Computed values

ScV2B6 (space group P6/mmm), (10-10) surface, 4.5 Å film / PBEsol+DMFT / maximum long-time d-shell magnetic moment in the paramagnetic phase: 0.318 μ_B / maximum instantaneous local moment of a d shell: 1.836 μ_B / m*/m<sub>band</sub>: 1.224
Fe<sub>2</sub>Pt, (001)-cut slab, t ≈ 11 Å, outermost Fe atoms replaced with Ni / GGA-PBEsol / calculated band gap: 0.0 eV
Ni<sub>3</sub>Cu<sub>2</sub>Al (space group #164), (0001)-oriented surface, 6.2 Å thick layer / BEEF-vdW (remark: doubtful: it includes the strain energy of another functional's geometry) / surface energy σ: 1.9 J m-2
Y<sub>2</sub>FeGa<sub>6</sub> (space group #225), (111)-oriented surface, 9.9 Å thick layer / r²SCAN / E<sub>vac</sub> − E<sub>F</sub>: 4.3 eV
MgCd<sub>2</sub>STe<sub>2</sub> (space group #8), (010)-oriented surface, 8.8 Å thick layer / GGA-PBEsol / valence band maximum below the vacuum level: 5.7 eV
InGa<sub>3</sub>Al<sub>2</sub>N<sub>6</sub> (space group #5), (100)-oriented surface, 9.6 Å thick layer / HSE / valence band maximum below the vacuum level: 6.4 eV
NiAs-type ScTe, Sn<sub>Sc</sub> defect, 1-in-24 replacement / PET-OMAD-S (machine-learned potential) / energy of substitution: 2.6 eV
BeH<sub>2</sub> (space group #122), (110)-oriented surface, 5.6 Å thick layer / r²SCAN / valence band maximum below the vacuum level: 7.8 eV
Cu4In4Se5S3 (space group Imm2) / LDA / optical reflectance for 589 nm light: 28.19 % / index of refraction at 589 nm: 2.905 / k at 589 nm: 0.967 / index of refraction at 193 nm: 1.950 / k at 193 nm: 1.868
Ti4VC2N3 (space group R3m), Pb substituting for Ti (site 1 of 4), 1 in 16 / GGA-PBEsol / energy of substitution: 9.5 eV
trigonal Te (space group #152), (0001)-oriented surface, 15.9 Å thick layer / GGA-PBEsol / average nearest-neighbor distance: 2.838 angstrom / film thickness t from the outermost nuclear positions: 13.11 angstrom / closest atom–atom distance: 2.761 angstrom
Ti<sub>3</sub>InAl<sub>2</sub> (space group #123), (110)-oriented surface, 8.1 Å thick layer / r²SCAN / DOS near E<sub>F</sub> (about ±0.2 eV): 1.066 states/eV per atom
MgCu<sub>5</sub> (space group #155), N<sub>i</sub><sup>0</sup> defect, supercell size: 24 atoms / r2SCAN+D4 / DOS near E<sub>F</sub> (about ±0.4 eV): 0.295 states/eV per atom
Sc<sub>2</sub>Ni<sub>2</sub>GaSi (space group #12) / AM05 / DOS near E<sub>F</sub> (about ±0.4 eV): 0.752 states/eV per atom
Sc3Rh2Al (space group P4/mmm), neutral Rh vacancy, 24-atom cell / HISS / DOS near E<sub>F</sub> (about ±0.4 eV): 0.379 states/eV per atom
Ca3LaPt8 (space group P1) / HSE / DOS near E<sub>F</sub> (about ±0.4 eV): 0.505 states/eV per atom
MgCuAs (space group #156) / MACE-MPA-0 (machine-learned potential) (remark: without LO-TO splitting) / top zone-centre optical mode: 269 1/cm
InAl<sub>3</sub>N<sub>4</sub> (space group #160), (11-20)-oriented surface, 6.4 Å thick layer / r²SCAN / E<sub>vac</sub> − E<sub>CBM</sub>: 3.7 eV
NbRh<sub>2</sub>Al (space group #123) / GGA-PBEsol / DOS near E<sub>F</sub> (about ±0.2 eV): 0.540 states/eV per atom / ⟨v<sub>F</sub>⟩: 5.739 10⁵ m/s / Voigt–Reuss–Hill shear modulus: 113.8 GPa / Hill-averaged Young's modulus: 292.9 GPa / elastic stiffness constant C<sub>11</sub>: 395.2 GPa / elastic stiffness constant C<sub>12</sub>: 119.5 GPa
Ba<sub>2</sub>SiTe<sub>4</sub> (space group #11), Sr<sub>Ba</sub> defect (site 2 of 2), 1-in-8 replacement / GW (G0W0 from r2SCAN) / calculated max. energy gap near E<sub>F</sub>: 2.140 eV / calculated HOMO-LUMO gap: 2.140 eV
LiSeAsS (space group #8), (010)-oriented surface, 7.9 Å thick layer / HSEsol / E<sub>vac</sub> − E<sub>CBM</sub>: 4.5 eV
MnCo<sub>6</sub>P<sub>4</sub> (space group #187) / GGA-PBEsol / unit cell dimension a: 6.452 angstrom / cell parameter along the c axis: 3.285 angstrom
Ta<sub>4</sub>W<sub>3</sub> (space group #139), V<sub>W</sub><sup>0</sup> defect (next to 4 Ta and 4 W), supercell size: 35 atoms / HSE / DOS near E<sub>F</sub> (about ±0.4 eV): 0.749 states/eV per atom
SrPbTeO<sub>6</sub> (space group #149), O<sub>i</sub><sup>0</sup> defect, supercell size: 27 atoms / LDA / calculated max. energy gap near E<sub>F</sub>: 1.272 eV / calculated HOMO-LUMO gap: 1.272 eV